Crystal	Space group	System	Functional	Remark	Result
gaseous ZnMe(OH)	-	name: hydroxo(methyl)zinc	B2GP-PLYP-D3(BJ)//ωB97X-D3(BJ)	not checked against measurements	IP_vert 10.68 eV; IE_ad 10.08 eV
clean Cu(100)	-	ordered monolayer of the phosphonic acid C6H7O3P (R-PO(OH)2 → RPO3H* + ½ H2, R = phenyl)	optB88-vdW on rev-vdW-DF2 geometries	this kind of calculation missed its lab check; at one density or more, a proton has passed between the heads, so the equation gives their average form	most stable coverage by energy per molecule (among 3.94, 4.51 and 5.26) 3.94 molecules/nm²
one N atom replacing one O atom in amorphous Ga-Zn oxide (Ga:Zn atomic ratio 1:5)	-	O site with d(O–Ga) = 1.84 Å and d(O–Zn) = 1.96, 2.06, 2.15 Å in the defect-free cell, εF at CBM, μ = ½E(N₂) and ½E(O₂)	HSE06 (relaxed in HSE06)	a learned potential made the glass; not checked against measurements, and a related check on crystals missed; one site in one model	formation energy at charge +1 6.20 eV; formation energy at charge 0 4.73 eV; formation energy at charge -1 3.23 eV
the reaction SiH* → H* + Si* on Si-terminated C49-TiSi2(021) (axes a < c < b)	-	-	rev-vdW-DF2	not checked against measurements	ΔE of reaction with adsorbates at infinite separation 0.02 eV
zinc-blende GaAs	F-43m	interstitial Na, charge +1, no free-carrier scattering, 1e20 defects/cm³	r²SCAN + T-matrix and Boltzmann transport	this method missed its lab check on dopants that give free carriers; the defect's scattering is probably a little low	phonon thermal conductivity at room temperature including only the defect's force-constant perturbation and not its mass 32.1 W m-1 K-1
amorphous phase of In-Ga-Zn-O with 5:1:3 cation stoichiometry	-	In atom (neighbours O at 2.08, 2.15, 2.18, 2.22, 2.31 and 2.37 Å; nearest metal Zn at 3.01 Å; 2.67 Å from the defect) at interstitial H (charge 0; as H on metal; nearest metals Zn at 1.7 Å, In at 2.7 Å, In at 2.9 Å, Zn at 2.9 Å and In at 3.5 Å)	r2SCAN	a learned potential made the glass; the structure isn't a minimum in HSE06; this method's Ga and In couplings were 30 to 70% too small in two measured radicals; the isotropic part lacks core polarization; this form is never the stable one in HSE06	¹¹⁵In isotropic hyperfine coupling constant -78.1 MHz; A_min(¹¹⁵In) (hyperfine principal value of smallest magnitude) -76.2 MHz; middle eigenvalue of the In-115 hyperfine matrix (ordered by magnitude) -78.1 MHz; ¹¹⁵In A-tensor principal value (largest by absolute value) -80.0 MHz
InGaZnO₄ in the amorphous state	-	O atom (bonded to 1 Ga and 3 Zn; 2.26 Å from the defect) at an O vacancy (charge +2; the missing O was bonded to 1 In, 1 Ga and 2 Zn; nearest metals Ga at 2.0 Å, Zn at 2.1 Å, Zn at 2.2 Å, In at 2.4 Å and Ga at 3.5 Å)	r2SCAN	such values missed their lab check; a learned potential made the glass	C_Q (e²qQ/h) of ¹⁷O -3.18 MHz; asymmetry parameter of the nuclear quadrupole interaction 0.86
saddle point of the gas-phase WCl₅ + c-(OSiH₂OSiH₂) → W(OSiH₂OSiH₂Cl)Cl₄ reaction	-	doublet path; second reactant: a molecular model of a siloxane ring of two Si; surface modeled: silica	ωB97X-D3(BJ)	-	Si-Cl distance (forming bond) 2.31 angstrom; Mayer bond order of the incipient Si···Cl bond 0.67
clean monoclinic ZrO₂(1̄11) surface	-	C atom (bonded to 3 H and N; C-N 1.46 Å) of intact adsorbed Hf(NMe2)4, at a coverage of 0.75/nm²	r²SCAN ΔSCF on r²SCAN+rVV10 geometries	its lab check passed, but had no case like this	binding energy Eb of the carbon 1s level with respect to the vacuum level of the surface without adsorbates (calibrated to one measured line) 290.67 eV
vacuum-separated Hf₀.₅Zr₀.₅O₂ (101) slab containing 8 cation planes and constructed from the non-centrosymmetric orthorhombic structure (space group Pca2_1)	-	P along c, Hf and Zr ordered on alternate planes, 3 NH substituted for as many O per 37 Å² on each face	r²SCAN+rVV10	the same calculation in HSE06 missed its lab check; it may have no barrier to the lower form; sensitive to the arrangement of H; only metastable; the k-mesh can miss a band edge	ionization energy from the bulk VBM at the positive polar surface 5.12 eV; IE from the bulk valence band edge (P⁻ face) 6.95 eV
elemental rhodium	Fm3̄m, cubic	densely packed, square-faceted A step on the (111) facet, non-reconstructed (557) vicinal slab, 1 ML step height, 13.1 Å terrace width	RPBE on rescaled PBEsol geometries	such dipoles came out smaller than the few measured ones	step-induced dipole moment μ per edge repeat (μ > 0 lowers the work function) 0.143 D
CaRh₂Ge₂ (calcium rhodium germanide)	I4/mmm, tetragonal	-	r2SCAN	not checked against measurements	Ge s-state weight in the summed PDOS at EF 5 %; Ge p contribution to the projected density of states at the Fermi level 35 %; Ge d-state weight in the summed PDOS at EF 1 %
SiBCN (amorphous, 8 at% H, model formula Si₂₈B₂₄N₅₄C₈H₁₀)	-	reaction B-N + H2O → B-OH + H-N of one molecule with one B-N bond, at one 1.44 Å bond picked for a low product, with the attacked B bonded to 2 N and 1 C, and the leaving N to 1 H and 2 B at angles of 104° and 114° to the bond	r²SCAN+rVV10	this method missed its lab check on reaction energies; the glass is a bond-switching model; this glass's gap and easiest reactions may be those of defects	energy of reaction from the separated gas molecule and glass, negative when energetically favored -2.35 eV
elementary step MoO₂Br₂(ads) + H(ads) → MoO₂Br(ads) + HBr(ads) on tetragonal MoSi₂(112) with Si termination	-	-	harmonic transition-state theory on rev-vdW-DF2	this method missed its lab check on barriers	log10 of the site-normalized forward rate constant in s⁻¹ at unit coverages, 200 °C 0.9; log10 of the site-normalized forward rate constant in s⁻¹ at unit coverages, 300 °C 3.1; log10 of the site-normalized forward rate constant in s⁻¹ at unit coverages, 400 °C 4.7
hydrogen-terminated silicon (100)-(2×1) with one hydrogen atom at each end of every dimer	-	band of the symmetric C-H stretch of CH3 bonded to O (2 modes per cell) at the reacting site after the step Si-H* + Si(nPr)(OMe)3 → Si-Si(nPr)(OMe)2* + MeOH, 1.2 nm² surface cell	PBEsol	the product may have lower forms	intensity-weighted band center in the harmonic approximation 2879 1/cm
gas-phase ligand exchange between NbCl₅ and AlI₃ to form NbCl₄I and AlClI₂	-	-	ωB97M-V//ωB97X-D3(BJ)	not checked against measurements	enthalpy change from reactants to products at 298 K -1.6 kJ/mol; ΔG of reaction at 100 °C and 1 bar -9.1 kJ/mol; ΔG of reaction at 200 °C and 1 bar -11.2 kJ/mol; ΔG of reaction at 300 °C and 1 bar -13.4 kJ/mol; ΔG of reaction at 400 °C and 1 bar -15.5 kJ/mol